Relaxed structures from a DFT study of an adatom of Ni on free-standing monolayer WS2 (2H) under 4% biaxial tension

They can include metastable forms and reference structures, such as a clean host or a free molecule. Learned potentials proposed many of the starting structures, and made any amorphous part.

A slab (NiS72W36, charge +2, net moment 2 μB), relaxed in r2SCAN+rVV10:
109
Lattice="19.7807 0 0 -9.8903 17.1306 0 0 0 19" pbc="T T F"
S 0.005 1.898 7.447
S 3.298 1.9 7.444
S 6.592 1.902 7.437
S 9.886 1.902 7.434
S 13.181 1.904 7.435
S 16.48 1.905 7.439
S -1.646 4.755 7.436
S 1.651 4.757 7.437
S 4.945 4.755 7.436
S 8.24 4.754 7.433
S 11.536 4.756 7.431
S 14.834 4.759 7.431
S -3.295 7.614 7.432
S 0.004 7.614 7.435
S 3.3 7.613 7.437
S 6.594 7.608 7.438
S 9.889 7.607 7.435
S 13.188 7.611 7.431
S -4.946 10.471 7.437
S -1.645 10.471 7.436
S 1.657 10.473 7.441
S 4.955 10.469 7.45
S 8.241 10.457 7.442
S 11.539 10.463 7.44
S -6.595 13.33 7.448
S -3.297 13.326 7.438
S 0.001 13.326 7.438
S 3.302 13.332 7.45
S -4.947 16.181 7.444
S -1.651 16.18 7.437
S 1.644 16.181 7.439
S 4.935 16.183 7.442
S 6.594 13.324 7.47
S 9.897 13.32 7.463
S -8.239 16.18 7.456
S 8.243 16.186 7.462
W 0.012 0.006 8.982
W 3.302 0.003 8.973
W 6.595 0.001 8.961
W 9.886 0.003 8.958
W 13.177 0.007 8.964
W 16.459 0.011 8.969
W -1.649 2.856 8.961
W 1.653 2.858 8.964
W 4.947 2.854 8.961
W 8.24 2.854 8.956
W 11.533 2.856 8.954
W 14.828 2.861 8.955
W -3.297 5.71 8.953
W 0.002 5.71 8.956
W 3.299 5.709 8.958
W 6.594 5.704 8.957
W 9.889 5.704 8.954
W 13.185 5.708 8.952
W -4.945 8.564 8.953
W -1.646 8.566 8.955
W 1.652 8.565 8.958
W 4.947 8.558 8.962
W 8.243 8.552 8.964
W 11.541 8.555 8.956
W -6.593 11.418 8.962
W -3.295 11.421 8.957
W 0.002 11.423 8.959
W 3.302 11.423 8.968
W 6.611 11.397 8.979
W 9.888 11.392 8.969
W -8.23 14.282 8.982
W -4.94 14.277 8.965
W -1.648 14.277 8.959
W 1.644 14.28 8.963
W 4.934 14.302 8.979
W 8.25 14.28 8.95
S 0.005 1.919 10.487
S 3.302 1.91 10.487
S 6.596 1.904 10.481
S 9.887 1.905 10.478
S 13.178 1.913 10.479
S 16.471 1.92 10.482
S -1.65 4.762 10.477
S 1.65 4.763 10.48
S 4.946 4.757 10.48
S 8.242 4.754 10.478
S 11.538 4.757 10.475
S 14.832 4.763 10.474
S -3.296 7.613 10.474
S 0.001 7.614 10.476
S 3.296 7.609 10.48
S 6.593 7.601 10.482
S 9.895 7.6 10.479
S 13.19 7.608 10.475
S 8.25 10.441 10.495
S 11.547 10.448 10.482
S -4.942 10.465 10.478
S -1.647 10.468 10.477
S 1.649 10.468 10.481
S 4.944 10.454 10.487
S -6.577 13.319 10.488
S -3.291 13.322 10.481
S -0.003 13.324 10.481
S 3.284 13.329 10.487
S 6.568 13.308 10.515
S 9.931 13.273 10.518
S -8.23 16.185 10.499
S -4.936 16.18 10.487
S -1.648 16.18 10.481
S 1.638 16.184 10.483
S 4.925 16.199 10.495
S 8.218 16.238 10.518
Ni 8.271 14.291 11.569

A slab (NiS72W36, charge +2), relaxed in r2SCAN+rVV10:
109
Lattice="19.7807 0 0 -9.8903 17.1306 0 0 0 19" pbc="T T F"
S 0.004 1.91 7.511
S 3.301 1.904 7.509
S 6.596 1.904 7.505
S 9.89 1.904 7.505
S 13.185 1.904 7.509
S 16.482 1.91 7.512
S -1.647 4.761 7.504
S 1.651 4.761 7.504
S 4.948 4.758 7.505
S 8.243 4.757 7.505
S 11.539 4.758 7.505
S 14.835 4.761 7.504
S -3.295 7.614 7.502
S 0.001 7.614 7.502
S 3.296 7.611 7.504
S 6.596 7.611 7.509
S 9.89 7.611 7.509
S 13.19 7.611 7.504
S -4.942 10.468 7.504
S -1.647 10.468 7.502
S 1.648 10.468 7.504
S 4.943 10.463 7.512
S 8.243 10.463 7.517
S 11.544 10.463 7.511
S -6.585 13.323 7.511
S -3.293 13.324 7.504
S -0.002 13.324 7.504
S 3.291 13.323 7.512
S 6.585 13.318 7.524
S 9.901 13.318 7.524
S -8.236 16.182 7.517
S -4.942 16.181 7.508
S -1.647 16.18 7.504
S 1.648 16.181 7.509
S 4.942 16.182 7.517
S 8.243 16.19 7.524
W 0.012 0.012 9.036
W 3.302 0.002 9.032
W 6.597 0.001 9.026
W 9.889 0.001 9.026
W 13.184 0.002 9.033
W 16.474 0.012 9.036
W -1.647 2.862 9.029
W 1.654 2.862 9.027
W 4.949 2.856 9.026
W 8.243 2.855 9.026
W 11.537 2.857 9.026
W 14.832 2.862 9.027
W -3.296 5.713 9.024
W 0.001 5.713 9.024
W 3.298 5.71 9.024
W 6.595 5.708 9.026
W 9.891 5.708 9.026
W 13.188 5.71 9.024
W -4.942 8.564 9.023
W -1.647 8.565 9.022
W 1.647 8.564 9.024
W 4.943 8.558 9.027
W 8.243 8.561 9.033
W 11.544 8.558 9.027
W -6.587 11.417 9.029
W -3.293 11.419 9.023
W -0.001 11.419 9.024
W 3.292 11.417 9.029
W 6.59 11.405 9.036
W 9.897 11.405 9.036
W -8.224 14.279 9.036
W -4.936 14.276 9.027
W -1.647 14.276 9.024
W 1.641 14.276 9.027
W 4.93 14.279 9.036
W 8.243 14.276 9.006
S 0.007 1.92 10.548
S 3.302 1.909 10.548
S 6.596 1.904 10.546
S 9.89 1.904 10.547
S 13.184 1.909 10.548
S 16.479 1.92 10.548
S -1.647 4.766 10.546
S 1.651 4.764 10.545
S 4.946 4.758 10.546
S 8.243 4.757 10.547
S 11.54 4.759 10.546
S 14.836 4.764 10.545
S -3.294 7.614 10.544
S 0 7.614 10.544
S 3.293 7.61 10.546
S 6.592 7.607 10.548
S 9.894 7.607 10.548
S 13.193 7.61 10.545
S -4.938 10.465 10.546
S -1.647 10.467 10.544
S 1.643 10.465 10.546
S 4.935 10.455 10.548
S 11.551 10.456 10.548
S -6.575 13.321 10.548
S -3.29 13.322 10.545
S -0.004 13.322 10.545
S 3.281 13.321 10.548
S -4.937 16.18 10.548
S -1.647 16.179 10.546
S 1.642 16.18 10.548
S 8.243 10.458 10.553
S 6.56 13.304 10.579
S 9.926 13.304 10.578
S -8.232 16.184 10.553
S 4.937 16.184 10.553
S 8.243 16.218 10.578
Ni 8.243 14.275 11.498

A slab (NiS72W36), relaxed in r2SCAN+rVV10:
109
Lattice="19.7807 0 0 -9.8903 17.1306 0 0 0 19" pbc="T T F"
S 0 1.911 7.532
S 3.302 1.906 7.529
S 6.594 1.905 7.524
S 9.891 1.904 7.522
S 13.187 1.905 7.524
S 16.479 1.906 7.529
S -1.65 4.759 7.525
S 1.651 4.76 7.525
S 4.947 4.758 7.525
S 8.243 4.759 7.524
S 11.539 4.759 7.523
S 14.835 4.758 7.525
S -3.297 7.614 7.521
S 0.001 7.612 7.521
S 3.298 7.614 7.521
S 6.595 7.613 7.523
S 9.891 7.613 7.524
S 13.187 7.613 7.523
S -4.944 10.467 7.52
S -1.648 10.468 7.518
S 1.649 10.468 7.518
S 4.946 10.467 7.521
S 8.244 10.467 7.525
S 11.538 10.467 7.525
S -6.593 13.32 7.523
S -3.297 13.324 7.52
S 0.001 13.323 7.518
S 3.298 13.324 7.52
S 6.594 13.32 7.524
S 9.891 13.317 7.529
S -8.234 16.174 7.531
S -4.942 16.18 7.523
S -1.647 16.179 7.519
S 1.648 16.179 7.519
S 4.943 16.18 7.523
S 8.235 16.174 7.531
W 0.001 -0.001 9.013
W 6.598 -0.001 9.044
W 9.891 -0.001 9.042
W 13.183 -0.001 9.044
W 8.244 2.856 9.046
W 11.538 2.855 9.045
W -3.298 5.713 9.045
W 0.001 5.711 9.047
W 3.299 5.714 9.046
W 6.595 5.711 9.047
W 9.891 5.71 9.046
W 13.186 5.711 9.046
W -4.944 8.565 9.044
W -1.648 8.566 9.042
W 1.649 8.566 9.042
W 4.946 8.565 9.044
W 8.243 8.564 9.047
W 11.54 8.564 9.046
W -6.59 11.417 9.045
W -3.295 11.419 9.041
W 0.001 11.42 9.04
W 3.296 11.419 9.042
W 6.592 11.417 9.045
W -4.944 14.274 9.045
W -1.647 14.275 9.041
W 1.648 14.275 9.041
W 4.945 14.275 9.046
W 3.31 0.009 9.051
W 16.471 0.008 9.051
W 1.663 2.861 9.052
W 4.95 2.857 9.051
W 14.832 2.857 9.051
W 18.119 2.861 9.052
W 9.891 11.415 9.051
W 8.244 14.259 9.051
W 11.538 14.259 9.051
S 0.001 1.942 10.611
S 3.304 1.907 10.576
S 6.599 1.902 10.569
S 9.891 1.902 10.567
S 13.182 1.902 10.569
S 16.477 1.907 10.575
S -1.652 4.766 10.57
S 1.653 4.766 10.57
S 4.948 4.762 10.57
S 8.243 4.758 10.568
S 11.539 4.758 10.568
S 14.834 4.762 10.569
S -3.296 7.617 10.566
S 0.001 7.616 10.565
S 3.297 7.617 10.567
S 6.593 7.614 10.568
S 9.891 7.612 10.569
S 13.189 7.614 10.568
S -4.941 10.467 10.566
S -1.647 10.469 10.563
S 1.648 10.469 10.564
S 4.942 10.467 10.566
S 8.24 10.465 10.57
S 11.542 10.465 10.57
S -6.588 13.316 10.569
S -3.294 13.322 10.564
S 0.001 13.322 10.563
S 3.295 13.322 10.564
S 6.589 13.316 10.569
S 9.891 13.316 10.575
S -8.206 16.158 10.61
S -4.935 16.178 10.568
S -1.645 16.177 10.565
S 1.646 16.177 10.565
S 4.936 16.178 10.568
S 8.207 16.158 10.61
Ni -9.889 17.127 11.482

A slab (NiS72W36), relaxed in r2SCAN+rVV10:
109
Lattice="19.7807 0 0 -9.8903 17.1306 0 0 0 19" pbc="T T F"
S 3.299 1.899 7.787
S 6.595 1.9 7.764
S 9.89 1.9 7.764
S 13.187 1.899 7.786
S -1.648 4.761 7.802
S 1.646 4.759 7.787
S 4.946 4.758 7.765
S 8.242 4.758 7.759
S 11.538 4.758 7.764
S 14.838 4.76 7.786
S -3.295 7.612 7.776
S -0.001 7.612 7.776
S 3.295 7.615 7.764
S 6.593 7.613 7.759
S 9.89 7.614 7.759
S 13.189 7.616 7.763
S -4.943 10.469 7.766
S -1.648 10.469 7.768
S 1.647 10.47 7.767
S 4.942 10.469 7.765
S 8.242 10.468 7.765
S 11.542 10.469 7.764
S -6.593 13.325 7.776
S -3.296 13.323 7.768
S 0.001 13.323 7.768
S 3.298 13.325 7.777
S 6.591 13.325 7.787
S 9.894 13.325 7.787
S -8.239 16.177 7.804
S -4.946 16.177 7.776
S -1.648 16.176 7.767
S 1.651 16.178 7.776
S 4.945 16.177 7.804
S -0.012 1.895 7.883
S 16.497 1.896 7.882
S 8.244 16.193 7.882
W 6.599 -0.001 9.291
W 9.887 -0.002 9.291
W 1.68 2.871 9.32
W 4.958 2.857 9.292
W 8.243 2.855 9.284
W 11.527 2.857 9.292
W 14.805 2.872 9.319
W -3.297 5.724 9.313
W 0.001 5.723 9.313
W 3.305 5.719 9.292
W 6.596 5.711 9.283
W 9.888 5.711 9.282
W 13.179 5.719 9.291
W -4.947 8.569 9.29
W -1.648 8.572 9.295
W 1.65 8.569 9.291
W 4.946 8.565 9.284
W 8.242 8.562 9.283
W 11.538 8.565 9.284
W -6.591 11.416 9.291
W -3.295 11.42 9.29
W -0.001 11.421 9.29
W 3.294 11.417 9.292
W 6.59 11.408 9.293
W 9.895 11.408 9.292
W 8.243 14.24 9.321
W -8.229 14.267 9.314
W -4.938 14.271 9.295
W -1.648 14.274 9.29
W 1.644 14.272 9.296
W 4.935 14.268 9.314
W -6.58 17.124 9.314
W 3.285 17.124 9.314
W -1.648 2.911 9.388
W -9.842 17.102 9.389
W 6.548 17.103 9.388
S 3.336 1.908 10.829
S 6.604 1.904 10.811
S 9.881 1.904 10.811
S 13.15 1.908 10.828
S 1.671 4.788 10.828
S 4.956 4.764 10.81
S 8.242 4.76 10.805
S 11.529 4.764 10.809
S 14.812 4.789 10.828
S -3.301 7.632 10.821
S 0.004 7.632 10.822
S 3.303 7.621 10.811
S 6.595 7.612 10.805
S 9.889 7.612 10.804
S 13.181 7.621 10.81
S -4.943 10.469 10.813
S -1.648 10.473 10.815
S 1.647 10.469 10.814
S 4.942 10.459 10.812
S 8.242 10.456 10.81
S 11.543 10.459 10.811
S -6.578 13.31 10.822
S -3.291 13.32 10.815
S -0.004 13.321 10.815
S 3.283 13.311 10.823
S 6.58 13.288 10.829
S 9.906 13.288 10.829
S -4.925 16.172 10.822
S -1.648 16.177 10.813
S 1.631 16.173 10.822
S -1.648 4.814 10.866
S -8.193 16.15 10.866
S 4.899 16.152 10.866
S 0.13 1.976 10.955
S 16.356 1.979 10.954
S 8.244 16.03 10.956
Ni 18.133 0.952 11.241

A slab (NiS72W36, charge +1, net moment 1 μB), relaxed in r2SCAN+rVV10:
109
Lattice="19.7807 0 0 -9.8903 17.1306 0 0 0 19" pbc="T T F"
S 6.596 1.901 7.834
S 9.889 1.901 7.834
S 4.947 4.759 7.836
S 8.242 4.759 7.827
S 11.538 4.758 7.837
S 3.297 7.616 7.834
S 6.595 7.613 7.827
S 9.89 7.613 7.827
S 13.188 7.616 7.834
S -4.944 10.469 7.836
S -1.648 10.468 7.838
S 1.648 10.469 7.836
S 4.943 10.467 7.834
S 8.242 10.467 7.837
S 11.541 10.467 7.834
S -3.296 13.323 7.837
S 0.001 13.323 7.838
S -1.648 16.177 7.836
S 3.297 1.903 7.865
S 13.188 1.903 7.866
S -1.648 4.766 7.886
S 1.649 4.758 7.866
S 14.836 4.758 7.866
S -3.296 7.611 7.851
S 0 7.611 7.851
S -6.595 13.324 7.851
S 3.299 13.324 7.851
S 6.594 13.323 7.866
S 9.89 13.323 7.866
S -8.234 16.174 7.886
S -4.947 16.179 7.851
S 1.651 16.18 7.851
S 4.938 16.174 7.886
S -0.015 1.894 7.999
S 16.5 1.894 7.999
S 8.242 16.196 7.999
W 6.601 0 9.361
W 9.884 0 9.362
W 1.689 2.878 9.409
W 4.963 2.858 9.366
W 8.242 2.858 9.353
W 11.522 2.858 9.366
W 14.796 2.878 9.409
W -3.303 5.725 9.394
W 0.007 5.725 9.394
W 3.309 5.723 9.366
W 6.598 5.712 9.351
W 9.887 5.712 9.351
W 13.176 5.723 9.366
W -4.949 8.57 9.362
W -1.648 8.574 9.367
W 1.653 8.57 9.362
W 4.948 8.563 9.353
W 8.242 8.56 9.351
W 11.536 8.563 9.354
W -6.59 11.414 9.362
W -3.296 11.42 9.359
W 0 11.42 9.359
W 3.295 11.414 9.362
W 6.588 11.403 9.366
W 9.897 11.403 9.366
W 8.242 14.229 9.409
W -8.231 14.262 9.393
W -4.936 14.27 9.367
W -1.648 14.274 9.359
W 1.641 14.27 9.368
W 4.936 14.262 9.394
W -6.577 17.128 9.393
W 3.281 17.128 9.394
W -1.648 2.95 9.498
W -9.808 17.083 9.498
W 6.512 17.082 9.498
S 3.349 1.911 10.91
S 6.609 1.905 10.883
S 9.876 1.905 10.883
S 13.135 1.912 10.911
S 1.682 4.798 10.91
S 4.961 4.767 10.882
S 8.242 4.762 10.875
S 11.523 4.767 10.882
S 14.802 4.799 10.911
S -3.304 7.64 10.895
S 0.008 7.639 10.895
S 3.307 7.625 10.883
S 6.597 7.611 10.875
S 9.887 7.611 10.875
S 13.178 7.625 10.883
S 8.242 10.45 10.882
S -4.943 10.469 10.884
S -1.648 10.476 10.885
S 1.647 10.469 10.884
S 4.94 10.454 10.883
S 11.544 10.454 10.883
S -6.574 13.304 10.895
S -3.29 13.319 10.885
S -0.006 13.319 10.885
S 3.278 13.304 10.895
S 6.576 13.274 10.911
S 9.909 13.274 10.911
S -4.918 16.171 10.894
S -1.648 16.176 10.884
S 1.622 16.171 10.895
S -1.648 4.843 10.957
S -8.168 16.136 10.956
S 4.871 16.136 10.957
S 0.161 1.997 11.058
S 16.323 1.996 11.058
S 8.242 15.992 11.058
Ni 18.133 0.951 11.173

A slab (NiS72W36, charge +1, net moment 1 μB), relaxed in HSE06:
109
Lattice="19.7116 0 0 -9.8558 17.0708 0 0 0 19" pbc="T T F"
S 0.006 1.899 7.384
S 3.291 1.898 7.381
S 6.575 1.896 7.378
S 9.858 1.896 7.38
S 13.14 1.895 7.386
S 16.423 1.894 7.39
S -1.643 4.74 7.38
S 1.645 4.743 7.376
S 4.931 4.74 7.376
S 8.216 4.739 7.378
S 11.499 4.739 7.38
S 14.783 4.741 7.38
S -3.287 7.588 7.378
S -0.001 7.588 7.376
S 3.285 7.585 7.376
S 6.573 7.582 7.381
S 9.857 7.583 7.383
S 13.14 7.586 7.38
S -4.934 10.436 7.384
S -1.644 10.434 7.378
S 1.645 10.434 7.38
S 4.93 10.426 7.384
S 8.216 10.422 7.389
S 11.491 10.432 7.392
S -6.573 13.284 7.392
S -3.285 13.279 7.38
S 0 13.279 7.38
S 3.286 13.282 7.39
S 6.568 13.275 7.411
S 9.855 13.278 7.415
S -8.202 16.126 7.389
S -4.923 16.124 7.383
S -1.64 16.124 7.38
S 1.644 16.124 7.386
S 4.925 16.124 7.397
S 8.214 16.126 7.411
W 0.025 0.012 8.911
W 3.296 0.006 8.906
W 6.575 0.002 8.899
W 9.855 0.001 8.9
W 13.137 0.003 8.911
W 16.413 0.008 8.92
W -1.641 2.847 8.903
W 4.933 2.846 8.896
W 8.215 2.844 8.897
W 11.497 2.845 8.9
W 14.781 2.849 8.903
W 1.65 2.851 8.898
W -3.286 5.691 8.897
W 0.001 5.691 8.894
W 3.288 5.689 8.894
W 6.572 5.685 8.896
W 9.857 5.686 8.899
W 13.141 5.69 8.898
W -4.929 8.536 8.898
W -1.643 8.536 8.895
W 1.643 8.534 8.894
W 4.926 8.527 8.898
W 8.214 8.524 8.906
W 11.499 8.529 8.903
W -3.286 11.382 8.898
W -0.001 11.381 8.897
W 3.285 11.379 8.902
W 6.573 11.354 8.911
W 9.846 11.36 8.919
W 13.138 11.383 8.907
W -8.2 14.245 8.919
W -4.922 14.229 8.903
W -1.642 14.227 8.898
W 1.638 14.227 8.903
W 4.914 14.234 8.92
W 8.209 14.228 8.906
S 0.012 1.915 10.421
S 3.294 1.906 10.418
S 6.574 1.898 10.416
S 9.855 1.898 10.418
S 13.137 1.904 10.423
S 16.421 1.914 10.425
S -1.641 4.747 10.415
S 1.646 4.747 10.413
S 4.929 4.741 10.414
S 8.214 4.738 10.416
S 11.499 4.741 10.417
S 14.783 4.747 10.417
S -3.284 7.588 10.414
S 0 7.587 10.412
S 3.282 7.582 10.413
S 6.567 7.575 10.418
S 9.859 7.576 10.421
S 13.144 7.583 10.418
S -4.926 10.432 10.418
S -1.643 10.431 10.414
S 1.639 10.429 10.415
S 4.919 10.413 10.421
S 8.209 10.407 10.432
S 11.504 10.417 10.425
S 6.529 13.236 10.444
S -6.555 13.281 10.425
S -3.28 13.277 10.418
S -0.005 13.275 10.417
S 3.268 13.274 10.425
S 9.89 13.258 10.449
S -8.193 16.14 10.432
S -4.916 16.126 10.42
S -1.641 16.123 10.417
S 1.634 16.123 10.423
S 4.915 16.13 10.435
S 8.229 16.18 10.444
Ni 8.186 14.242 11.624

A slab (NiS72W36, charge +1, net moment 1 μB), relaxed in HSE06:
109
Lattice="19.7116 0 0 -9.8558 17.0708 0 0 0 19" pbc="T T F"
S 0.017 1.908 7.313
S 3.293 1.906 7.302
S 6.574 1.9 7.297
S 9.854 1.9 7.296
S 13.135 1.906 7.302
S 16.412 1.908 7.313
S -1.642 4.743 7.303
S 1.654 4.743 7.305
S 4.933 4.745 7.301
S 8.214 4.745 7.299
S 11.496 4.745 7.301
S 14.775 4.743 7.305
S -3.286 7.584 7.3
S 0.003 7.584 7.3
S 3.29 7.588 7.301
S 6.574 7.588 7.301
S 9.855 7.588 7.301
S 13.139 7.588 7.3
S -4.929 10.43 7.297
S -1.642 10.429 7.296
S 1.645 10.43 7.297
S 4.932 10.431 7.302
S 8.214 10.43 7.306
S 11.497 10.431 7.302
S -6.572 13.274 7.297
S -3.285 13.276 7.293
S 0.001 13.276 7.293
S 3.289 13.274 7.297
S 6.582 13.271 7.31
S 9.847 13.271 7.31
S -8.205 16.118 7.293
S -4.925 16.123 7.295
S -1.642 16.123 7.293
S 1.642 16.123 7.295
S 4.922 16.118 7.293
S 8.214 16.104 7.314
W 3.291 0.001 8.815
W 6.574 0.001 8.813
W 9.855 0.001 8.813
W 13.137 0.001 8.815
W 4.937 2.848 8.819
W 8.214 2.847 8.816
W 11.491 2.848 8.819
W -1.642 2.854 8.817
W 1.667 2.857 8.831
W 14.761 2.857 8.831
W 0.005 5.69 8.821
W 3.293 5.695 8.822
W 6.574 5.692 8.819
W 9.854 5.692 8.819
W 13.136 5.695 8.822
W 16.424 5.69 8.821
W -4.929 8.535 8.817
W -1.642 8.534 8.816
W 1.645 8.535 8.817
W 4.931 8.535 8.819
W 8.214 8.534 8.822
W 11.497 8.535 8.819
W -6.57 11.378 8.816
W -3.284 11.379 8.813
W 0.001 11.379 8.813
W 3.286 11.378 8.816
W 6.571 11.375 8.826
W 9.858 11.375 8.826
W -8.212 14.223 8.818
W -4.926 14.225 8.812
W -1.642 14.225 8.811
W 1.643 14.225 8.812
W 4.929 14.223 8.818
W 8.214 14.206 8.842
W -9.839 17.067 8.807
W 6.555 17.067 8.807
S 0.007 1.889 10.342
S 3.306 1.895 10.339
S 6.578 1.895 10.334
S 9.851 1.895 10.334
S 13.122 1.895 10.339
S 16.422 1.889 10.342
S -1.642 4.746 10.338
S 4.936 4.744 10.339
S 8.214 4.742 10.337
S 11.493 4.744 10.339
S 1.654 4.755 10.342
S 14.774 4.755 10.342
S -3.285 7.589 10.335
S 0.002 7.589 10.335
S 3.288 7.592 10.338
S 6.572 7.587 10.339
S 9.856 7.587 10.339
S 13.14 7.592 10.338
S -4.925 10.433 10.333
S -1.642 10.433 10.331
S 1.642 10.433 10.333
S 4.925 10.429 10.339
S 8.214 10.426 10.343
S 11.504 10.429 10.339
S -6.566 13.276 10.333
S -3.283 13.277 10.329
S 0 13.277 10.329
S 3.283 13.276 10.333
S 6.561 13.265 10.345
S 9.868 13.265 10.345
S -8.203 16.119 10.331
S -4.922 16.121 10.331
S -1.642 16.121 10.33
S 1.639 16.121 10.331
S 4.92 16.119 10.33
S 8.214 16.152 10.336
Ni 18.07 0.983 11.707

A slab (NiS72W36), relaxed in HSE06:
109
Lattice="19.7116 0 0 -9.8558 17.0708 0 0 0 19" pbc="T T F"
S 0 1.899 7.523
S 3.291 1.899 7.515
S 6.572 1.897 7.512
S 9.856 1.897 7.512
S 13.14 1.898 7.513
S 16.422 1.899 7.516
S -1.645 4.743 7.512
S 1.645 4.743 7.512
S 4.93 4.742 7.512
S 8.214 4.742 7.511
S 11.498 4.742 7.512
S 14.782 4.742 7.513
S -3.286 7.588 7.511
S 0 7.586 7.511
S 3.286 7.588 7.51
S 6.571 7.586 7.511
S 9.856 7.586 7.512
S 13.141 7.587 7.512
S -4.927 10.431 7.511
S -1.642 10.432 7.511
S 1.642 10.432 7.51
S 4.927 10.431 7.511
S 8.214 10.43 7.513
S 11.498 10.43 7.513
S -6.57 13.275 7.513
S -3.286 13.277 7.512
S 0 13.277 7.511
S 3.286 13.277 7.512
S 6.57 13.274 7.513
S 9.856 13.271 7.516
S -8.21 16.12 7.523
S -4.925 16.123 7.513
S -1.641 16.122 7.511
S 1.642 16.122 7.511
S 4.926 16.123 7.513
S 8.211 16.12 7.523
W 0 -0.001 9.014
W 3.297 0.009 9.034
W 6.575 -0.001 9.029
W 9.856 0 9.029
W 13.138 -0.001 9.029
W 16.415 0.008 9.035
W 4.932 2.847 9.032
W 8.215 2.845 9.029
W 11.498 2.845 9.029
W 14.78 2.847 9.033
W 1.657 2.85 9.034
W 18.056 2.851 9.034
W -3.287 5.694 9.029
W 0 5.691 9.03
W 3.287 5.693 9.028
W 6.572 5.691 9.029
W 9.856 5.69 9.029
W 13.14 5.691 9.029
W -4.928 8.535 9.028
W -1.643 8.536 9.028
W 1.643 8.536 9.028
W 4.928 8.535 9.028
W 8.213 8.533 9.029
W 11.499 8.534 9.029
W -6.568 11.377 9.029
W -3.285 11.38 9.028
W 0 11.38 9.028
W 3.284 11.38 9.028
W 6.568 11.377 9.029
W 9.856 11.375 9.033
W -4.927 14.225 9.031
W -1.642 14.225 9.028
W 1.642 14.225 9.028
W 4.927 14.225 9.031
W 8.215 14.21 9.034
W 11.497 14.211 9.034
S 6.575 1.897 10.547
S 9.856 1.896 10.546
S 13.137 1.897 10.548
S -1.647 4.749 10.547
S 1.647 4.748 10.547
S 4.93 4.745 10.547
S 8.214 4.742 10.546
S 11.498 4.742 10.546
S 14.782 4.746 10.547
S -3.285 7.589 10.546
S 0 7.588 10.545
S 3.285 7.589 10.545
S 6.57 7.587 10.546
S 9.856 7.586 10.546
S 13.141 7.587 10.546
S -4.926 10.43 10.546
S -1.642 10.432 10.546
S 1.642 10.432 10.545
S 4.926 10.43 10.546
S 8.211 10.428 10.547
S 11.5 10.428 10.548
S -6.566 13.27 10.548
S -3.284 13.276 10.546
S 0 13.276 10.546
S 3.284 13.276 10.546
S 6.566 13.269 10.548
S -4.919 16.122 10.548
S -1.64 16.121 10.546
S 1.641 16.121 10.546
S 4.92 16.122 10.548
S 0 1.941 10.585
S 3.293 1.901 10.552
S 16.419 1.901 10.553
S 9.856 13.268 10.553
S -8.174 16.1 10.585
S 8.175 16.099 10.586
Ni -0.001 0 11.49

A slab (NiS72W36), relaxed in HSE06:
109
Lattice="19.7116 0 0 -9.8558 17.0708 0 0 0 19" pbc="T T F"
S 3.286 1.893 7.748
S 6.571 1.894 7.726
S 9.855 1.894 7.726
S 13.14 1.893 7.748
S 1.639 4.745 7.748
S 4.928 4.742 7.726
S 8.213 4.741 7.72
S 11.499 4.742 7.726
S 14.787 4.745 7.748
S -3.283 7.583 7.74
S -0.003 7.583 7.74
S 3.283 7.59 7.726
S 6.57 7.588 7.72
S 9.857 7.588 7.72
S 13.144 7.59 7.726
S -4.926 10.433 7.729
S -1.643 10.432 7.731
S 1.641 10.433 7.729
S 4.924 10.433 7.726
S 8.213 10.433 7.726
S 11.502 10.433 7.726
S -6.573 13.282 7.74
S -3.286 13.278 7.731
S 0 13.278 7.731
S 3.287 13.282 7.74
S 6.566 13.279 7.748
S 9.86 13.279 7.748
S -4.933 16.123 7.74
S -1.643 16.121 7.729
S 1.647 16.123 7.74
S -0.014 1.889 7.843
S 16.441 1.889 7.843
S -1.643 4.733 7.774
S -8.222 16.127 7.774
S 4.936 16.128 7.774
S 8.213 16.139 7.842
W 6.574 -0.001 9.248
W 9.852 -0.001 9.248
W 4.939 2.847 9.249
W 8.213 2.846 9.24
W 11.487 2.847 9.249
W 3.293 5.7 9.249
W 6.573 5.692 9.238
W 9.853 5.692 9.238
W 13.134 5.7 9.249
W -4.929 8.539 9.248
W 1.644 8.539 9.248
W 4.928 8.535 9.24
W 8.213 8.533 9.238
W 11.498 8.536 9.24
W -6.568 11.378 9.248
W -3.284 11.381 9.248
W -0.001 11.381 9.248
W 3.283 11.378 9.248
W 6.566 11.37 9.249
W 9.86 11.37 9.249
W -1.643 14.225 9.248
W 1.673 2.863 9.275
W 14.753 2.863 9.275
W -3.287 5.702 9.273
W 0.002 5.702 9.273
W -1.643 8.541 9.254
W -8.205 14.219 9.273
W -4.923 14.223 9.254
W 1.638 14.223 9.254
W 4.919 14.219 9.273
W 8.213 14.19 9.275
W -6.56 17.067 9.273
W 3.275 17.067 9.273
W -1.643 2.887 9.352
W -9.82 17.05 9.352
W 6.534 17.05 9.352
S 3.321 1.904 10.781
S 6.58 1.899 10.763
S 9.846 1.899 10.763
S 13.105 1.904 10.782
S 4.939 4.748 10.761
S 8.213 4.744 10.756
S 11.488 4.748 10.761
S -1.643 4.794 10.821
S 1.667 4.77 10.781
S 14.76 4.77 10.781
S -3.289 7.605 10.775
S 0.004 7.605 10.775
S 3.292 7.595 10.763
S 6.572 7.586 10.755
S 9.854 7.586 10.755
S 13.135 7.595 10.763
S -4.927 10.433 10.766
S -1.643 10.438 10.768
S 1.641 10.433 10.765
S 4.924 10.423 10.763
S 8.213 10.42 10.761
S 11.502 10.423 10.763
S 6.558 13.243 10.781
S 9.868 13.243 10.781
S -6.557 13.265 10.775
S -3.281 13.275 10.768
S -0.005 13.275 10.768
S 3.272 13.265 10.775
S -8.169 16.097 10.821
S -4.911 16.117 10.775
S -1.643 16.121 10.766
S 1.625 16.117 10.775
S 4.883 16.097 10.821
S 0.125 1.969 10.896
S 16.301 1.969 10.896
S 8.213 15.978 10.896
Ni 18.069 0.949 11.28
